Relaxed structures from a DFT study of an As vacancy near the interface of pseudomorphic Al0.25Ga0.75As on GaAs(001)

They can include metastable forms and reference structures, such as a clean host or a free molecule. Learned potentials proposed many of the starting structures, and made any amorphous part.

A periodic cell (Al24As191Ga168, charge -2, net moment 1 μB), relaxed in HSE06:
383
Lattice="11.3359 11.3359 0 -11.3359 11.3359 0 0 0 34.0223" pbc="T T T"
As -1.413 4.25 0.697
As -4.25 7.081 0.695
As 1.418 7.081 0.697
As -7.079 9.918 0.695
As -1.413 9.918 0.695
As 4.255 9.918 0.697
As -9.916 12.747 0.7
As -4.249 12.748 0.695
As 1.418 12.749 0.695
As 7.086 12.749 0.697
As -7.079 15.585 0.699
As -1.412 15.585 0.695
As 4.255 15.586 0.695
As -4.249 18.416 0.699
As 1.418 18.416 0.695
As -1.411 21.252 0.7
Ga 0.004 2.831 2.122
Ga -2.831 5.666 2.121
Ga 2.838 5.665 2.121
Ga -5.664 8.5 2.12
Ga 0.003 8.5 2.12
Ga 5.671 8.498 2.121
Ga -8.494 11.33 2.124
Ga -2.83 11.333 2.12
Ga 2.836 11.333 2.12
Ga 8.505 11.332 2.122
Ga -5.662 14.165 2.122
Ga 0.003 14.166 2.12
Ga 5.67 14.167 2.121
Ga -2.829 16.998 2.122
Ga 2.836 17 2.12
Ga 0.006 19.83 2.124
As -1.411 1.411 3.539
As -4.248 4.248 3.538
As 1.423 4.247 3.539
As -7.079 7.079 3.536
As -1.411 7.08 3.538
As 4.258 7.078 3.539
As -9.906 9.906 3.541
As -4.245 9.914 3.537
As 1.422 9.914 3.538
As 7.09 9.914 3.539
As -7.073 12.745 3.541
As -1.41 12.746 3.538
As 4.256 12.747 3.538
As -4.242 15.578 3.541
As 1.422 15.581 3.537
As -1.409 18.409 3.541
Ga -2.83 2.83 4.961
Ga -5.665 5.665 4.962
Ga 0.007 5.665 4.962
Ga -8.489 8.489 4.972
Ga -2.825 8.499 4.962
Ga 2.84 8.496 4.962
Ga -11.325 11.325 4.955
Ga -5.654 11.329 4.968
Ga 0.006 11.33 4.964
Ga 5.672 11.329 4.963
Ga -8.492 14.164 4.959
Ga -2.823 14.159 4.967
Ga 2.837 14.161 4.962
Ga -5.659 16.995 4.961
Ga 0.007 16.99 4.968
Ga -2.828 19.828 4.959
As -1.411 4.247 6.375
As -4.244 7.081 6.375
As 1.426 7.078 6.378
As -7.066 9.909 6.386
As -1.406 9.911 6.38
As 4.258 9.91 6.378
As -9.906 12.74 6.369
As -4.231 12.737 6.388
As 1.425 12.742 6.38
As 7.09 12.747 6.375
As -7.073 15.577 6.376
As -1.401 15.567 6.388
As 4.255 15.58 6.375
As -4.241 18.409 6.376
As 1.427 18.402 6.385
As -1.403 21.242 6.369
Ga 0.012 2.822 7.788
Ga -2.828 5.667 7.8
Ga 2.848 5.661 7.801
Ga -5.641 8.499 7.817
Ga 0.014 8.497 7.809
Ga 5.675 8.489 7.801
Ga -8.488 11.328 7.801
Ga -2.809 11.324 7.824
Ga 2.839 11.323 7.808
Ga 8.515 11.325 7.787
Ga 0.012 14.145 7.824
Ga -5.654 14.159 7.801
Ga 5.669 14.164 7.8
Ga -2.823 16.99 7.801
Ga 2.837 16.977 7.817
Ga 0.008 19.825 7.801
As -1.41 1.411 9.201
As -4.246 4.246 9.208
As 1.428 4.232 9.199
As -7.081 7.081 9.209
As -1.409 7.078 9.214
As 4.26 7.077 9.219
As -9.914 9.915 9.211
As -4.209 9.9 9.248
As 1.429 9.908 9.226
As 7.105 9.909 9.198
As -7.068 12.74 9.216
As 4.258 12.745 9.214
As 1.436 15.546 9.248
As -4.234 15.57 9.216
As -1.404 18.404 9.216
As -1.38 12.716 9.255
Ga -2.826 2.826 10.629
Ga -5.665 5.665 10.629
Ga 0.012 5.654 10.62
Ga -8.497 8.498 10.634
Ga -11.334 11.334 10.633
Ga -5.643 11.328 10.643
Ga 5.683 11.324 10.62
Ga -8.488 14.164 10.633
Ga -2.814 14.15 10.642
Ga -5.654 16.99 10.635
Ga 0.008 16.979 10.643
Ga -2.829 19.825 10.633
Ga -2.766 8.5 10.698
Ga 2.843 8.494 10.661
Ga 0.039 11.297 10.713
Ga 2.836 14.103 10.697
As 1.416 1.421 12.043
As -1.415 4.246 12.036
As -4.247 7.078 12.045
As 1.413 7.053 12.032
As -7.08 9.916 12.046
As 4.284 9.924 12.031
As 9.915 9.921 12.043
As 7.09 12.752 12.035
As -7.074 15.576 12.045
As 4.258 15.584 12.045
As -4.24 18.41 12.045
As 1.42 18.416 12.046
As -4.219 12.731 12.065
As -1.396 15.555 12.065
As -1.303 9.843 12.166
As 1.493 12.64 12.166
Ga 0.009 2.852 13.474
Ga -2.845 5.649 13.463
Ga 2.88 5.707 13.464
Ga -5.66 8.5 13.466
Ga 5.628 8.457 13.464
Ga -8.5 11.341 13.46
Ga -2.78 11.305 13.473
Ga 8.484 11.327 13.474
Ga 0.031 14.116 13.473
Ga -5.65 14.169 13.461
Ga 5.687 14.182 13.462
Ga -2.834 16.986 13.461
Ga 2.836 16.996 13.466
Ga -0.005 19.836 13.46
Ga 0.143 8.408 13.692
Ga 2.93 11.195 13.69
As -1.422 1.422 14.868
As -4.248 4.249 14.882
As 1.406 4.293 14.868
As -1.46 7.018 14.898
As -7.084 7.084 14.878
As 4.029 7.307 14.898
As -9.924 9.924 14.873
As -4.246 9.917 14.879
As 7.043 9.93 14.868
As -1.363 12.699 14.912
As -7.091 12.765 14.873
As 4.318 12.797 14.897
As -4.296 15.631 14.887
As 1.418 15.582 14.879
As -1.429 18.427 14.873
Ga 1.941 9.4 15.17
Ga 5.53 5.806 16.214
Ga -0.01 0.01 16.29
Ga -2.834 2.833 16.302
Ga 2.816 2.87 16.27
Ga -5.666 5.666 16.298
Ga -8.506 8.506 16.288
Ga -2.83 8.489 16.291
Ga 8.466 8.521 16.27
Ga 0.109 11.226 16.308
Ga -5.672 11.342 16.279
Ga -2.839 14.175 16.27
Ga 2.847 14.166 16.291
Ga -0.006 17.008 16.279
Ga 0.02 5.714 16.363
Ga 5.622 11.316 16.362
As 1.481 7.301 17.488
As 4.033 9.856 17.486
As 1.409 1.434 17.697
As -1.419 4.25 17.713
As 4.211 4.316 17.674
As -4.258 7.086 17.716
As 7.02 7.125 17.674
As -7.09 9.927 17.704
As -1.422 9.903 17.718
As 9.902 9.927 17.697
As -4.269 12.773 17.695
As 1.432 12.759 17.717
As 7.086 12.755 17.712
As -1.438 15.605 17.695
As 4.25 15.593 17.716
As 1.409 18.426 17.704
Ga 2.74 5.804 18.991
Ga 5.53 8.596 18.989
Ga -0.009 2.846 19.126
Ga -2.832 5.667 19.127
Ga 0.03 8.442 19.066
Ga -5.675 8.507 19.119
Ga -2.844 11.348 19.098
Ga 2.892 11.306 19.066
Ga 8.489 11.345 19.126
Ga -8.513 11.352 19.108
Ga -5.702 14.221 19.076
Ga -0.013 14.18 19.098
Ga 5.669 14.168 19.127
Ga -2.886 17.038 19.076
Ga 2.829 17.01 19.119
Ga -0.017 19.849 19.108
As -1.42 1.419 20.547
As -4.261 4.26 20.548
As 1.412 4.31 20.49
As -7.093 7.093 20.545
As -1.421 7.095 20.538
As 4.218 7.117 20.48
As -9.932 9.931 20.533
As -4.264 9.936 20.536
As 1.401 9.934 20.499
As 7.024 9.923 20.489
As -7.094 12.781 20.518
As -1.426 12.762 20.527
As 4.241 12.757 20.538
As -4.276 15.612 20.519
As 1.4 15.599 20.535
As -1.446 18.43 20.517
Ga 2.815 2.879 21.911
Al -0.01 5.676 21.94
Al 5.629 5.707 21.903
Ga -8.515 8.515 21.947
Ga -2.839 8.511 21.94
Ga 2.813 8.523 21.912
Ga 8.456 8.521 21.91
Al 0.001 11.335 21.923
Al 5.659 11.346 21.939
Al -5.683 11.359 21.934
Ga -2.852 14.187 21.926
Ga 2.824 14.174 21.94
Al -0.023 17.019 21.934
Al -0.009 0.008 21.953
Ga -2.84 2.84 21.953
Al -5.676 5.676 21.955
As 4.242 4.277 23.348
As 7.058 7.094 23.347
As 1.412 1.44 23.351
As -1.42 4.262 23.37
As -4.261 7.096 23.369
As 1.407 7.098 23.355
As -7.093 9.938 23.361
As -1.421 9.935 23.36
As 4.238 9.929 23.355
As 9.895 9.924 23.351
As -4.264 12.767 23.358
As 1.401 12.757 23.36
As 7.074 12.756 23.37
As -1.431 15.6 23.358
As 4.239 15.596 23.369
As 1.397 18.428 23.361
Ga -0.006 2.843 24.781
Ga -2.841 5.678 24.782
Ga 2.822 5.684 24.772
Ga -5.678 8.515 24.779
Ga -0.007 8.51 24.773
Ga 5.652 8.514 24.772
Ga -2.842 11.348 24.773
Ga 2.825 11.343 24.773
Ga 8.493 11.342 24.781
Ga -8.512 11.357 24.773
Ga -5.682 14.19 24.767
Ga -0.012 14.178 24.773
Ga 5.658 14.176 24.782
Ga -2.854 17.018 24.766
Ga 2.82 17.013 24.779
Ga -0.021 19.848 24.773
As -1.42 1.42 26.206
As -4.261 4.26 26.206
As 1.41 4.263 26.204
As -7.093 7.093 26.203
As -1.42 7.092 26.206
As 4.245 7.091 26.204
As -9.933 9.933 26.195
As -4.26 9.933 26.204
As 1.407 9.929 26.204
As 7.073 9.926 26.204
As -7.089 12.765 26.201
As -1.424 12.76 26.203
As 4.244 12.756 26.206
As -4.264 15.6 26.2
As 1.403 15.596 26.204
As -1.429 18.424 26.201
Al -0.006 0.006 27.62
Ga -2.84 2.839 27.618
Ga 2.828 2.843 27.618
Al -5.676 5.676 27.618
Al -0.005 5.675 27.62
Al 5.659 5.677 27.618
Ga -8.513 8.513 27.613
Ga -2.84 8.51 27.616
Ga 2.827 8.509 27.617
Ga 8.492 8.508 27.618
Al -5.675 11.347 27.616
Al -0.007 11.343 27.617
Al 5.661 11.341 27.62
Ga -2.843 14.179 27.614
Ga 2.826 14.176 27.616
Al -0.011 17.011 27.616
As 1.412 1.42 29.039
As -1.418 4.256 29.04
As 4.249 4.258 29.041
As -4.258 7.088 29.038
As 1.412 7.087 29.041
As 7.078 7.087 29.041
As -7.089 9.928 29.035
As -1.419 9.926 29.039
As 4.249 9.924 29.041
As 9.916 9.924 29.039
As -4.258 12.758 29.038
As 1.41 12.755 29.039
As 7.079 12.754 29.04
As -1.422 15.594 29.038
As 4.247 15.594 29.038
As 1.408 18.425 29.036
Ga -0.003 2.837 30.461
Ga -2.838 5.672 30.458
Ga 2.831 5.671 30.461
Ga -5.673 8.507 30.456
Ga -0.003 8.506 30.459
Ga 5.664 8.505 30.461
Ga -8.505 11.34 30.46
Ga -2.838 11.341 30.457
Ga 2.83 11.339 30.459
Ga 8.499 11.339 30.461
Ga -5.672 14.174 30.46
Ga -0.005 14.174 30.458
Ga 5.664 14.174 30.458
Ga -2.838 17.008 30.46
Ga 2.829 17.009 30.456
Ga -0.004 19.841 30.46
As -1.415 1.415 31.885
As -4.254 4.254 31.882
As 1.414 4.253 31.885
As -7.084 7.084 31.88
As -1.416 7.083 31.882
As 4.253 7.083 31.885
As -9.922 9.922 31.883
As -4.255 9.923 31.88
As 1.414 9.922 31.883
As 7.083 9.922 31.885
As -7.083 12.752 31.883
As -1.416 12.752 31.882
As 4.252 12.752 31.882
As -4.254 15.59 31.884
As 1.413 15.591 31.881
As -1.416 18.419 31.884
Al 0.001 -0.001 33.304
Ga -2.834 2.834 33.301
Ga 2.835 2.833 33.303
Al -5.669 5.669 33.3
Al 0 5.668 33.302
Al 5.668 5.668 33.304
Ga -8.502 8.502 33.3
Ga -2.835 8.503 33.299
Ga 2.834 8.502 33.301
Ga 8.503 8.501 33.303
Al -5.667 11.336 33.3
Al -0.001 11.337 33.3
Al 5.668 11.337 33.302
Ga -2.834 14.17 33.3
Ga 2.833 14.171 33.299
Al 0 17.003 33.3

A periodic cell (Al24As191Ga168, charge -3), relaxed in HSE06:
383
Lattice="11.3359 11.3359 0 -11.3359 11.3359 0 0 0 34.0223" pbc="T T T"
As -1.412 4.25 0.696
As -4.249 7.08 0.694
As 1.419 7.081 0.697
As -7.077 9.917 0.692
As -1.412 9.917 0.695
As 4.255 9.918 0.697
As -9.916 12.749 0.696
As -4.248 12.747 0.694
As 1.419 12.748 0.695
As 7.086 12.748 0.696
As -7.08 15.586 0.697
As -1.411 15.584 0.694
As 4.256 15.585 0.693
As -4.25 18.416 0.697
As 1.419 18.414 0.692
As -1.412 21.253 0.696
Ga 0.004 2.831 2.12
Ga -2.83 5.666 2.12
Ga 2.838 5.665 2.122
Ga -5.663 8.498 2.118
Ga 0.004 8.499 2.122
Ga 5.671 8.498 2.122
Ga -8.494 11.332 2.116
Ga -2.829 11.332 2.12
Ga 2.837 11.332 2.122
Ga 8.505 11.331 2.12
Ga -5.662 14.165 2.119
Ga 0.004 14.165 2.12
Ga 5.67 14.166 2.12
Ga -2.829 16.998 2.119
Ga 2.838 16.999 2.118
Ga 0.004 19.83 2.116
As -1.41 1.41 3.534
As -4.246 4.246 3.533
As 1.423 4.245 3.537
As -7.077 7.077 3.531
As -1.41 7.078 3.537
As 4.258 7.078 3.538
As -9.908 9.908 3.526
As -4.244 9.913 3.535
As 1.423 9.913 3.538
As 7.09 9.913 3.537
As -7.075 12.745 3.534
As -1.409 12.744 3.536
As 4.257 12.746 3.537
As -4.243 15.579 3.535
As 1.423 15.58 3.535
As -1.409 18.411 3.534
Ga -11.323 11.323 4.948
Ga -2.828 2.828 4.958
Ga -5.662 5.662 4.959
Ga 0.008 5.662 4.964
Ga -8.493 8.493 4.956
Ga -2.826 8.497 4.962
Ga 2.841 8.495 4.964
Ga -5.657 11.329 4.962
Ga 0.007 11.328 4.965
Ga 5.673 11.328 4.964
Ga -8.492 14.162 4.957
Ga -2.825 14.161 4.961
Ga 2.839 14.161 4.962
Ga -5.658 16.994 4.96
Ga 0.007 16.993 4.962
Ga -2.826 19.827 4.957
As -1.411 4.242 6.372
As -4.243 7.077 6.372
As 1.427 7.076 6.377
As -7.075 9.908 6.37
As -1.406 9.908 6.378
As 4.26 9.909 6.377
As -9.906 12.735 6.362
As -4.236 12.74 6.376
As 1.428 12.742 6.378
As 7.094 12.746 6.372
As -7.073 15.575 6.371
As -1.404 15.572 6.376
As 4.259 15.579 6.372
As -4.239 18.408 6.371
As 1.428 18.411 6.37
As -1.399 21.242 6.362
Ga 0.012 2.814 7.784
Ga -2.825 5.663 7.802
Ga 2.85 5.658 7.802
Ga -5.656 8.495 7.801
Ga 0.013 8.494 7.811
Ga 5.678 8.485 7.802
Ga -8.489 11.325 7.798
Ga -2.816 11.326 7.811
Ga 2.842 11.322 7.811
Ga 8.522 11.324 7.784
Ga -5.654 14.158 7.799
Ga 0.01 14.152 7.811
Ga 5.673 14.161 7.802
Ga -2.822 16.99 7.799
Ga 2.841 16.992 7.801
Ga 0.011 19.825 7.798
As -1.409 1.409 9.203
As -4.244 4.244 9.21
As 1.43 4.22 9.188
As -7.079 7.079 9.208
As -1.407 7.072 9.213
As 4.262 7.073 9.215
As -9.913 9.913 9.21
As -4.234 9.903 9.216
As 1.431 9.904 9.223
As 7.116 9.905 9.188
As -7.07 12.737 9.211
As -1.391 12.726 9.232
As 4.264 12.742 9.213
As -4.234 15.57 9.21
As 1.432 15.57 9.216
As -1.402 18.405 9.211
Ga -2.825 2.824 10.639
Ga 0.025 5.64 10.618
Ga -5.663 5.663 10.637
Ga -8.495 8.495 10.636
Ga -11.332 11.332 10.639
Ga -5.645 11.327 10.64
Ga 5.695 11.31 10.618
Ga -8.484 14.162 10.634
Ga -2.816 14.151 10.639
Ga -5.652 16.987 10.639
Ga 0.009 16.981 10.64
Ga -2.827 19.82 10.634
Ga -2.802 8.503 10.657
Ga 2.846 8.489 10.665
Ga 0.026 11.309 10.683
Ga 2.832 14.137 10.657
As 1.419 1.419 12.046
As -1.411 4.246 12.04
As 1.438 7.015 12.021
As -4.242 7.077 12.045
As -7.077 9.914 12.047
As 4.319 9.898 12.021
As 9.916 9.917 12.046
As 7.09 12.747 12.04
As -7.073 15.572 12.044
As 4.259 15.577 12.045
As -4.236 18.408 12.044
As 1.422 18.413 12.047
As -1.359 9.857 12.094
As -4.219 12.728 12.059
As 1.478 12.694 12.094
As -1.392 15.554 12.059
Ga 0.016 2.854 13.484
Ga -2.832 5.655 13.48
Ga 2.926 5.716 13.506
Ga 0.096 8.4 13.546
Ga 5.619 8.409 13.506
Ga -5.653 8.498 13.47
Ga 2.935 11.24 13.546
Ga -8.495 11.341 13.466
Ga -2.777 11.314 13.48
Ga 8.481 11.32 13.484
Ga 0.021 14.112 13.48
Ga -5.645 14.167 13.457
Ga 5.68 14.168 13.48
Ga -2.832 16.981 13.457
Ga 2.837 16.988 13.47
Ga -0.005 19.831 13.466
As -1.421 1.421 14.871
As -4.248 4.247 14.881
As 1.418 4.292 14.874
As -1.43 7.032 14.888
As -7.081 7.08 14.88
As -9.922 9.921 14.876
As -4.238 9.916 14.882
Ga 1.392 9.943 14.862
As 7.044 9.918 14.874
As -1.379 12.714 14.934
As -7.085 12.764 14.877
As 4.304 12.765 14.888
As -4.276 15.611 14.886
As 1.419 15.574 14.882
As -1.428 18.42 14.877
As 4.055 7.28 14.977
Ga 5.558 5.778 16.182
Ga -0.008 0.009 16.296
Ga -2.833 2.833 16.308
Ga 2.827 2.874 16.281
Ga -5.662 5.662 16.305
Ga -8.502 8.502 16.292
Ga -2.8 8.504 16.296
Ga 8.462 8.509 16.281
Ga -5.662 11.344 16.285
Ga 2.832 14.135 16.296
Ga -2.838 14.174 16.269
Ga -0.008 16.998 16.284
Ga 0.05 5.73 16.375
Ga 0.073 11.264 16.388
Ga 5.605 11.285 16.376
As 1.52 7.299 17.505
As 4.036 9.816 17.504
As 1.413 1.433 17.701
As -1.413 4.256 17.706
As 4.225 4.316 17.682
As -4.245 7.089 17.711
As 7.019 7.111 17.682
As -7.085 9.926 17.707
As 9.903 9.923 17.701
As 7.08 12.749 17.706
As -4.265 12.773 17.709
As -1.437 15.601 17.709
As 4.246 15.581 17.711
As 1.41 18.421 17.707
As -1.447 9.921 17.771
As 1.415 12.784 17.772
Ga 2.729 5.794 19
Ga 5.542 8.608 18.999
Ga -0.008 2.85 19.126
Ga -2.826 5.667 19.127
Ga 0.039 8.431 19.061
Ga -5.667 8.504 19.12
Ga -2.864 11.34 19.133
Ga 2.906 11.297 19.061
Ga 8.486 11.344 19.126
Ga -8.51 11.351 19.112
Ga -5.704 14.219 19.08
Ga -0.004 14.201 19.133
Ga 5.669 14.162 19.127
Ga -2.883 17.039 19.08
Ga 2.832 17.003 19.12
Ga -0.015 19.846 19.111
As -1.418 1.418 20.547
As -4.26 4.259 20.547
As 1.415 4.298 20.506
As -7.09 7.09 20.545
As -1.42 7.093 20.546
As 4.225 7.111 20.484
As -9.929 9.929 20.538
As 1.404 9.932 20.503
As 7.038 9.921 20.506
As -7.093 12.777 20.529
As -1.43 12.767 20.543
As 4.243 12.756 20.546
As -4.274 15.61 20.527
As -1.441 18.429 20.529
As -4.283 9.932 20.565
As 1.404 15.619 20.565
Ga 2.814 2.871 21.92
Al -0.011 5.672 21.942
Al 5.63 5.706 21.906
Ga -8.511 8.511 21.949
Ga -2.839 8.505 21.945
Ga 2.818 8.519 21.905
Ga 8.465 8.522 21.92
Al 0.004 11.332 21.923
Al 5.664 11.347 21.942
Ga -2.852 14.188 21.934
Ga 2.831 14.175 21.945
Al -0.007 0.008 21.955
Ga -2.839 2.839 21.951
Al -5.673 5.673 21.956
Al -5.695 11.356 21.954
Al -0.02 17.031 21.954
As 1.412 1.434 23.362
As -1.42 4.258 23.376
As 4.243 4.274 23.354
As -4.262 7.093 23.378
As 1.41 7.096 23.357
As 7.062 7.093 23.354
As -7.1 9.934 23.378
As -1.421 9.933 23.364
As 4.24 9.927 23.357
As 9.902 9.924 23.362
As -4.266 12.767 23.368
As 1.403 12.757 23.364
As 7.078 12.756 23.376
As -1.431 15.602 23.368
As 4.243 15.598 23.377
As 1.402 18.436 23.378
Ga -0.007 2.84 24.785
Ga -2.84 5.674 24.785
Ga 2.822 5.682 24.771
Ga -5.678 8.512 24.786
Ga -0.005 8.508 24.772
Ga 5.654 8.514 24.771
Ga -2.841 11.345 24.774
Ga 2.828 11.341 24.772
Ga 8.496 11.343 24.785
Ga -8.517 11.352 24.785
Ga -5.683 14.189 24.773
Ga -0.009 14.178 24.774
Ga 5.662 14.176 24.785
Ga -2.853 17.019 24.773
Ga 2.824 17.014 24.785
Ga -0.016 19.853 24.785
As -1.419 1.419 26.214
As -4.259 4.259 26.214
As 1.411 4.262 26.208
As -7.091 7.091 26.214
As -1.418 7.091 26.209
As 4.247 7.09 26.206
As -9.933 9.933 26.213
As -4.259 9.931 26.209
As 1.408 9.928 26.205
As 7.074 9.925 26.208
As -7.089 12.763 26.208
As -1.422 12.759 26.206
As 4.246 12.754 26.209
As -4.264 15.6 26.207
As 1.405 15.595 26.209
As -1.427 18.425 26.208
Al -0.007 0.008 27.63
Ga -2.838 2.839 27.622
Ga 2.828 2.843 27.62
Al -5.674 5.674 27.623
Al -0.004 5.674 27.62
Al 5.659 5.677 27.62
Ga -8.511 8.511 27.621
Ga -2.838 8.508 27.617
Ga 2.828 8.508 27.615
Ga 8.493 8.508 27.62
Al -5.674 11.346 27.62
Al -0.005 11.341 27.617
Al 5.662 11.341 27.621
Ga -2.842 14.178 27.615
Ga 2.828 14.175 27.617
Al -0.009 17.01 27.62
As 1.413 1.421 29.046
As -1.417 4.257 29.043
As 4.25 4.258 29.044
As -4.255 7.088 29.042
As 1.413 7.087 29.041
As 7.078 7.086 29.044
As -7.087 9.927 29.042
As -1.417 9.925 29.04
As 4.249 9.923 29.041
As 9.915 9.923 29.046
As -4.256 12.757 29.041
As 1.411 12.754 29.04
As 7.079 12.753 29.043
As -1.421 15.592 29.041
As 4.248 15.591 29.042
As 1.409 18.423 29.042
Ga -0.002 2.838 30.463
Ga -2.836 5.671 30.46
Ga 2.831 5.672 30.461
Ga -5.671 8.506 30.459
Ga -0.002 8.505 30.459
Ga 5.664 8.505 30.461
Ga -8.504 11.34 30.462
Ga -2.836 11.339 30.458
Ga 2.831 11.338 30.459
Ga 8.498 11.338 30.463
Ga -5.671 14.174 30.46
Ga -0.003 14.172 30.458
Ga 5.665 14.172 30.46
Ga -2.838 17.007 30.46
Ga 2.83 17.007 30.459
Ga -0.004 19.84 30.462
As -1.415 1.415 31.886
As -4.253 4.253 31.883
As 1.415 4.255 31.886
As -7.083 7.083 31.882
As -1.414 7.083 31.884
As 4.253 7.083 31.886
As -9.921 9.921 31.884
As -4.252 9.922 31.882
As 1.415 9.921 31.884
As 7.081 9.921 31.886
As 4.253 12.75 31.884
As -7.082 12.752 31.885
As -1.414 12.751 31.883
As -4.254 15.59 31.885
As 1.414 15.588 31.882
As -1.416 18.418 31.885
Al 0.001 -0.001 33.303
Ga -2.834 2.834 33.302
Ga 2.835 2.834 33.302
Al -5.667 5.668 33.3
Al 0.001 5.669 33.303
Al 5.668 5.668 33.303
Ga -8.501 8.501 33.299
Ga -2.833 8.502 33.3
Ga 2.834 8.502 33.302
Ga 8.502 8.501 33.302
Al -5.665 11.336 33.3
Al 0.001 11.335 33.301
Al 5.667 11.335 33.303
Ga -2.833 14.169 33.3
Ga 2.834 14.169 33.299
Al 0 17.001 33.3
